polar orthorhombic (Pca21) ZrO2 with Ge on 6.25% of the cation sites and Sn on 6.25% of the cation sites, stress-free, one quasi-random Zr28Ge2Sn2O64 cell / r2SCAN+rVV10 / volume per cation site: 33.96 Å^3 / mean polar off-site displacement of the anion sublattice from fluorite: 0.205 Å
shorted FeCAP made of (001)-oriented Pca21 ZrO2 and Pt(111) electrodes, 8 cation planes thick, fcc Pt strained to fit the film, abrupt single-domain model, polarization counted from cubic fluorite / RPBE on r2SCAN+rVV10 geometries (remark: the same calculation in r2SCAN+rVV10 missed its lab check; the electrode is strained by up to 5.3%; an electrode reconstructed; includes any change in the interface's bonding) / ΔΦ_B for electrons (P away from electrode − P toward electrode): -0.41 eV
Sc,Cl-codoped polar orthorhombic Hf0.5Zr0.5O2 (Pca2₁) with Sc on 6.25% of cation sites and Cl on 3.12% of anion sites, stress-free, one quasi-random Hf15Zr15Sc2O62Cl2 cell, single domain, axis 1 the long one and 3 along the polarization as counted from fluorite / DFT-LDA (remark: not checked against measurements) / C44: 85 GPa / C55: 92 GPa / C66: 128 GPa
Ta(CH3)3Cl2 + CH3SH → Ta(CH3S)(CH3)3Cl + HCl (gas-phase protonolysis) / transition-state theory with Eckart tunneling on PBE0-D3(BJ)//ωB97X-D3(BJ) (remark: the same calculation in ωB97M-V missed its lab check on rates) / log10 of the high-pressure-limit rate constant (cm³ molecule⁻¹ s⁻¹) at 100 °C: -24.3 / log10 of the high-pressure-limit rate constant (cm³ molecule⁻¹ s⁻¹) at 200 °C: -22.1 / log10 of the high-pressure-limit rate constant (cm³ molecule⁻¹ s⁻¹) at 300 °C: -20.7 / log10 of the high-pressure-limit rate constant (cm³ molecule⁻¹ s⁻¹) at 400 °C: -19.6
diffusion of the pair of substitutional P and a vacancy on Si sites along the Σ11 (113)[1-10] symmetric tilt grain boundary in fluorite CoSi2 / GGA-PBEsol (remark: not checked against measurements; a lower path may exist) / energy barrier to migration along [1-10]: 1.90 eV / energy barrier to migration along [33-2]: 2.87 eV / minimum migration barrier over directions, relative to the bulk value: 0.02 eV / migration barrier in the easiest direction minus the bulk's, plus the segregation energy: -1.57 eV
subsurface phosphorus occupying an interstitial position in Si-terminated NbSi2(10-12), 1.0 P atoms/nm², most stable site up to 2.15 Å deep / RPBE on rescaled rev-vdW-DF2 geometries (remark: the same calculation in rev-vdW-DF2 missed its lab check on pure metals; a host atom moved far off its site; metastable, as a structure with a displaced host atom lies over 1 eV lower) / reaction energy ΔE for PH3(g) → absorbed P + 3/2 H2(g) (ΔE < 0 exothermic): 2.55 eV / energy difference ΔE with respect to P at the surface adsorption site: 3.65 eV
InP [F-43m], interstitial Be at the P core of the 90° Shockley partial, Burgers vector 1/6⟨112⟩, line along ⟨110⟩, glide plane (111), core structure: glide set, with the double-period reconstruction, one defect per 16.7 Å of line / dielectric-dependent r2SCAN hybrid on r2SCAN geometries (remark: the same calculation in r2SCAN missed its lab check in Si) / defect–dislocation interaction energy at E_F = E_g/2 above the VBM, attraction counted as positive, charge 0 at the core and +2 in bulk: 1.35 eV
coherently strained Si0.5Ge0.5 on (001) silicon, Si atom (bonded to 3 Si at 2.36 to 2.60 Å and 1 Ge at 2.41 Å; 2.1 Å from the defect's centre; 0.5 Å into the Si from the interface) at a Ge vacancy (charge -2; 0.7 Å into the Si0.5Ge0.5 from the interface) in a stack / PBEsol ΔSCF on HSE06 geometries (remark: atoms' shifts narrowly missed their lab check; one small model of the interface; the frozen core made Si's shifts 12% too large in test molecules) / Si 2p binding energy shift with respect to the same atom without the defect: -0.65 eV / Si 2p ΔBE, initial-state part (with defect minus without, same atom): -0.49 eV / final-state contribution to the Si 2p core-level shift relative to the same atom without the defect: -0.16 eV
Ru substituting for Al at the Σ3 (111)[1-10] symmetric tilt grain boundary in CsCl-type NiAl, 7.04 solute atoms per nm² / r²SCAN / closest Ru-Ni approach: 2.60 Å / closest Ru-Al approach: 2.79 Å / QTAIM (Bader) atomic charge of the Ru solute: -0.67 e / dilation normal to the GB plane relative to the clean GB: -0.07 Å
wurtzite GaN, (Sc_Ga–F_N) defect complex, net spin 0 μB at charge +2 and 1 μB at charge +1 / r²SCAN (remark: one charge is never the lowest (negative U); one vibration describes it poorly; from an extrapolated curve; such barriers missed their lab check, and real ones can be far lower) / E_b,n (classical, CC diagram, q = +2 before capture): 0.23 eV / Marcus barrier for electron capture in charge state +2: 0.22 eV / Marcus barrier height for hole trapping at the defect with charge +1: 0.13 eV
Sn monomer at an A step (square microfacet) on Ag(111) / r2SCAN+rVV10 / nearest-neighbor Ag distance at the step foot: 2.83 Å / Bader atomic charge at the step foot: 0.27 e / absolute value of the Hirshfeld magnetic moment at the step's foot: 0.00 μ_B
pristine Pt(111), ordered monolayer of the carboxylic acid C12H22O2 (R-COOH → RCOO* + ½ H2, R = undec-10-enyl) / optB88-vdW on rev-vdW-DF2 geometries (remark: this kind of calculation missed its lab check) / SAM packing density with the lowest energy per adsorbate (3.75 vs 4.28 vs 5): 4.28 molecules/nm²
decomposition of SiCl2* into SiCl* and Cl* over the Mo/Si-terminated (110) facet of MoSi2 in its tetragonal phase / rev-vdW-DF2 (remark: this method missed its lab check) / reaction barrier measured from the adsorbed reactant: 0.13 eV / saddle-point energy with respect to the gaseous reactant: -2.40 eV
Ga_Zn-doped MgZnO2 (Pmc21) at 6.25% site fraction, 1.3×10²¹ Ga/cm³, ordered alloy, periodic array of neutral dopants, at the undoped r2SCAN lattice, no spin-orbit coupling / LAK on r2SCAN geometries (remark: the same calculation in HSE06 missed its lab check) / theoretical ΔE_g on doping (host-like band edges): -0.070 eV
zirconium at the Σ3 (112)[1-10] symmetric tilt grain boundary in fcc rhodium, one solute atom per 0.71 nm² / RPBE (remark: the same calculation in r2SCAN missed its lab check) / min E_seg vs. substitutional solute in bulk Rh (E_seg < 0: segregation favored): -0.34 eV
MgF2 bulk phase [P42/mnm], etch reaction MgF2(s) + 2 PEt3(g) → MgF2(PEt3)2(g) / r2SCAN+rVV10 / overall reaction energy, normalized per atom removed: 2.17 eV
supported Sb_4 cluster on NH2- and NH-covered β-Si3N4(10-10) (4.5 and 4.5 per nm², respectively), unreacted with the surface / GGA-PBEsol (remark: the same calculation in r2SCAN+rVV10 missed its lab check) / relative energy of the upright or heaped isomer with respect to the flat-lying isomer: -1.17 eV
bare (010)-oriented β-Ga2O3 surface, N atom (bonded to 2 C and Hf, and to Ga of the surface; N-C 1.49 to 1.50 Å, N-Hf 2.20 Å, N-surface Ga 2.02 Å) of intact adsorbed HfCp(NMe2)3, coverage 0.73 per nm² / PBEsol ΔSCF on r2SCAN+rVV10 geometries (remark: not checked against measurements; the surface is metastable, as it has a lower form; partly dissociated, with a bond stretched by over 18%; a bond of the surface opens) / core-level N 1s binding-energy shift relative to N bonded to 2 C and Hf in gaseous HfCp(NMe2)3, a mean over 3 such atoms: 1.84 eV
gaseous AgCl(PMe3), name: chloro(trimethylphosphine)silver / binary-encounter-Bethe (BEB) theory on G0W0 levels//ωB97X-D3(BJ) (remark: not checked against measurements) / σ_ion (total, electron impact, 70 eV): 22.6 Å² / σ_ion (total, electron impact, 100 eV): 21.9 Å² / σ_ion (total, electron impact, 200 eV): 17.4 Å² / σ_ion (total, electron impact, 500 eV): 10.2 Å² / σ_ion (total, electron impact, 1000 eV): 6.22 Å²
hydroxylated α-cristobalite SiO2(101) (single silanols, 4.9 OH/nm²), band of the O-H stretch of hydrogen-bonded OH bonded to Hf and Si (one mode per cell) at the reacting site before the step O-HfI3* + H → O-HfI2* + HI (earlier: HfI4 binds at O-H and loses I as HI), 1.6 nm² cell / r2SCAN+rVV10 (remark: not checked against measurements) / out-of-plane IR intensity per cell: 0.6 km/mol
hydroxyl-covered monoclinic HfO2(-111) with OH densities of 2.3 nm⁻² (terminal) and 2.3 nm⁻² (bridging), Hf atom (in C16H41HfN4; bonded to 4 N, and to O of the surface) of reacted Hf(NEt2)4 (turned into C16H41HfN4 (with H from the slab, on O)), coverage 0.57 per nm² / PBEsol ΔSCF on r2SCAN+rVV10 geometries (remark: its lab check passed, but had no case like this; its calibration, in a metal, may not carry over; other products may be lower; less sure for a transition metal in a compound) / binding energy E_b of the hafnium 4f7/2 level with respect to the vacuum level of the surface without adsorbates (calibrated to one measured line): 19.77 eV
wurtzite AlN [P6_3mc], (Ca_Al–Ca_Al) defect complex, charge +1, spin 3/2, about C1 symmetry, nucleus: Ca with 5 N at 2.16 to 2.73 Å, part of the defect, 2.28 Å from the atom with the most spin / DD-PBE0 on HSE06 geometries (remark: the ground state is unsure) / ⁴³Ca quadrupolar coupling constant C_Q: 3.44 MHz / ∫(ρ↑ − ρ↓) dV over the atom's Voronoi cell: 0.064 electrons
pristine Ru(0001), ordered monolayer of the phosphonic acid C18H39O3P (R-PO(OH)2 → RPO3* + H2, R = octadecyl), 4.54 molecules per nm², 2 per cell / BEEF-vdW on rev-vdW-DF2 geometries (remark: not checked against measurements) / ΔE_rxn per molecule (vs uncoated surface + gas, negative if favourable): -2.36 eV / work function of the surface without the monolayer: 5.23 eV
Si-C bond breaking by aqueous F⁻ etchant on SiC or SiCO (both represented by the Si(OH)3-CH2Si(OH)3 cluster), 3 further explicit waters, etchant at 1 mol/L, associative path / PBE0-D3(BJ)/SMD//B3LYP-D4 (remark: this method missed its lab check) / reactant-complex free energy at 25 °C, referenced to the free reactants: 2.6 kJ/mol / Gibbs energy of activation Δ‡G for TS1 measured from the isolated reactants (formation of the Si-F bond, 25 °C): 40.0 kJ/mol / Gibbs free energy of the intermediate (adduct) relative to the separated reactants at 25 °C: 38.3 kJ/mol / Gibbs free energy of TS2 (Si–C bond cleavage with H transfer) relative to the separated reactants at 25 °C: 123.7 kJ/mol / ΔG(separated reactants → product complex) at 25 °C: -65.9 kJ/mol
sapphire (Al2O3), (Zn_Al–La_Al) defect complex, charge 0, spin 1/2, about C1 symmetry, nucleus: O with 2 Al at 1.87 to 1.91 Å, 1 Zn at 2.06 Å, 1 O at 2.14 Å and 1 La at 2.19 Å, 2.14 Å from the atom with the most spin / r2SCAN on HSE06 geometries / quadrupolar coupling constant χ of oxygen-17: -4.98 MHz / ∫(ρ↑ − ρ↓) dV over the atom's Voronoi cell: 0.337 electrons
clean monoclinic ZrO2(-111) surface, Se atom (in HSe; bonded to H, and to 2 Zr of the surface) of reacted H2Se (split into HSe (on Zr) and H (on O)), coverage 0.75 per nm² / r2SCAN on r2SCAN+rVV10 geometries (remark: other products may be lower) / Se Bader charge (ground state): -0.53 e / net Bader charge of the core-ionized selenium atom, core-hole charge included: -0.17 e / ΔN_Bader of the adsorbate (core-hole state minus ground state, overestimates charge transfer): 0.32
an N vacancy near the interface of SiO2 on the polar faces of Al0.25Ga0.75N, 0.7 Å into the Al0.25Ga0.75N from interface 2, the N face, (000-1), of Al0.25Ga0.75N against SiO2, at a site bonded to 1 Al + 2 Ga + 1 Si, Fermi level at the VBM of Al0.25Ga0.75N, against N2 molecules / r²SCAN (remark: one site in one model; the defect moves or rebonds away from this site; not checked against measurements) / E^f (q = +1): 0.50 eV / E^f (q = 0): 3.49 eV / E^f (q = -1): 6.82 eV
Si(110) surface with all other sites capped by H, band of the Si-H stretch of SiH bonded to three Si (4 modes per cell) beside the reacting site before the step GeCl4(g) → GeCl3* + Cl* (at two bonded surface atoms (bare Si and bare Si)), 1.3 nm² cell / rev-vdW-DF2 / average length of the stretching bonds: 1.508 Å
HfZrO4 (hafnium zirconium oxide) [P2_1], Au_Hf defect, an ordered alloy / r²SCAN (remark: the spin is unsure) / on-site magnetic moment of Au in the -2 charge state, integrated over the PAW sphere: 0.53 μ_B
the reaction C2H6* → C2H5* + H* on Ir(100) / harmonic transition-state theory on RPBE//rev-vdW-DF2 / log10 of the reverse rate coefficient in s⁻¹ per surface site at 300 °C, for unit coverages of the reacting species: 7.2 / log10 of the reactive sticking coefficient at 300 °C: -8.2
cubic Dy2O3, Au_i defect / r2SCAN with HSE06 band edges (remark: a lower state may be missing; spin-orbit coupling matters here, and is left out; less sure for a partly filled d or f shell; the carriers may be the host's own; an unsure finite-size correction; the host's gap may be too narrow) / transition level (3+/+) above E_v: 1.19 eV / transition level (3+/+) below E_c: 4.26 eV
reaction TiCpCl3* → TiCl3* + (Cp)* on Si-terminated C54-TiSi2(111) precovered with 7.3 CH3 per nm², 1.36 nm² cell / r2SCAN+rVV10//rev-vdW-DF2 (remark: the same calculation in rev-vdW-DF2 missed its lab check on clean surfaces' barriers; the surface itself rearranges; counts from the reactant's rearranged layer; the top may be too high, as its layer is in a higher form than the reactant's; may include a further rebuilding of the surface; only an estimate, as no saddle converged) / saddle-point energy with respect to the gaseous reactant: 2.60 eV / difference in gas-referenced transition-state energy between the covered and clean surfaces (covered − clean): 2.14 eV